{"formula": "In1 Mg1 Y1(10-10)", "sg": "P-62m", "case": "Mg-terminated, with In beneath", "xc": "r2SCAN", "work function [eV]": 3.95}